- famatinite-type Cu₃AsSe₄, uniaxially strained by +3% along [100]: r²SCAN density of states within about 0.2 eV of the Fermi level 0.265 states/eV per atom, energy relative to the unstrained cell 2.760 meV/atom, uniaxial stress, positive in tension 1.448 GPa
- face-centered cubic Cd: PBE density of states within about 0.2 eV of the Fermi level 0.393 states/eV per atom
- CeTe₃, two-dimensional structure: WC (remark: doubtful) density of states within about 0.2 eV of the Fermi level 1.510 states/eV per atom, spin polarisation near the Fermi level 79.99 %
- GeSnPSb in R3m, no. 160: RPBE density of states within about 0.2 eV of the Fermi level 0.245 states/eV per atom, mean Fermi velocity 5.527 10⁵ m/s
- rock-salt NbC in Fm-3m, +0.8% biaxial strain in the (001) plane: PBE density of states within about 0.2 eV of the Fermi level 0.379 states/eV per atom, mean Fermi velocity 7.913 10⁵ m/s, energy relative to the unstrained cell 3.060 meV/atom, mean in-plane stress, positive in tension 5.617 GPa
- HfW₂MoN₄ in P3̄m1, no. 164, +3% (101̄0) biaxial strain: AM05 density of states within about 0.2 eV of the Fermi level 0.370 states/eV per atom
- CoMn in Pm3̄m, no. 221: TPSS density of states within about 0.2 eV of the Fermi level 0.826 states/eV per atom, mean Fermi velocity 3.198 10⁵ m/s, spin polarisation near the Fermi level 81.49 %, largest spin moment on one atom 2.804 μB
- Au₂AgIn in Pmm2, no. 25, +3.6% [001]/[100] shear strain: PBE density of states within about 0.2 eV of the Fermi level 0.259 states/eV per atom, mean Fermi velocity 11.47 10⁵ m/s
- Ge3C2 in Imm2: r2SCAN+rVV10 density of states within about 0.2 eV of the Fermi level 0.139 states/eV per atom
- WB₄ in Immm, no. 71, -1.5% (001) biaxial strain: PBE density of states within about 0.2 eV of the Fermi level 0.089 states/eV per atom
- TaNbCo₃Cu₃ in P6̄m2, no. 187, -1.2% (112̄0) biaxial strain: PBEsol density of states within about 0.2 eV of the Fermi level 0.835 states/eV per atom, energy relative to the unstrained cell 4.000 meV/atom, mean in-plane stress, positive in tension -4.211 GPa
- Ti₂SiGe₃ in C2, no. 5, uniaxially strained by -1% along [001]: SCAN density of states within about 0.2 eV of the Fermi level 0.336 states/eV per atom
- CaCo₂Ge₂ in I4/mmm, no. 139, at the lattice parameters of CaPd₂Ge₂: r²SCAN density of states within about 0.2 eV of the Fermi level 0.651 states/eV per atom, spin polarisation near the Fermi level -19.97 %, largest spin moment on one atom 0.901 μB
- Ru, 4 GPa: vdW-DF-cx density of states within about 0.2 eV of the Fermi level 0.759 states/eV per atom, mean Fermi velocity 7.094 10⁵ m/s
- antiperovskite Sc3InC in Pm-3m: PBE (remark: doubtful) density of states within about 0.2 eV of the Fermi level 0.153 states/eV per atom
- TaNb2P3 in I4/mmm: AM05 density of states within about 0.2 eV of the Fermi level 0.758 states/eV per atom
- RuRh₂Co₂ in I4/mmm, no. 139: PBEsol density of states within about 0.2 eV of the Fermi level 1.162 states/eV per atom, spin polarisation near the Fermi level -18.30 %, largest spin moment on one atom 1.641 μB
- TaMoS₂Se₂, two-dimensional structure, biaxial in-plane strain ε = +2%: PBEsol density of states within about 0.2 eV of the Fermi level 0.380 states/eV per atom, energy relative to the unstrained cell 10.55 meV/atom, mean in-plane stress, positive in tension 2.714 N/m
- VS₂ in R3m, no. 160, at the lattice parameters of NbS₂: PBE+D3(BJ) density of states within about 0.2 eV of the Fermi level 0.485 states/eV per atom, mean Fermi velocity 1.580 10⁵ m/s, spin polarisation near the Fermi level -61.83 %, largest spin moment on one atom 0.822 μB, Drude plasma energy (mean over directions) 1.528 eV, Drude plasma energy (in the basal plane) 1.705 eV
- LaBiTi₂O₆ in P4/mmm, no. 123: PBEsol density of states within about 0.2 eV of the Fermi level 0.605 states/eV per atom
- Ti₂RuNiSi₂ in R3̄m, no. 166: PBEsol density of states within about 0.2 eV of the Fermi level 0.537 states/eV per atom
- TaMoS4 in P-6m2: r2SCAN+rVV10 density of states within about 0.2 eV of the Fermi level 0.375 states/eV per atom
- ZrTaN₂ in P4/mmm, no. 123: LAK density of states within about 0.2 eV of the Fermi level 0.399 states/eV per atom, mean Fermi velocity 9.192 10⁵ m/s
- RuVO₄ in Cmmm, no. 65: TPSS density of states within about 0.2 eV of the Fermi level 0.546 states/eV per atom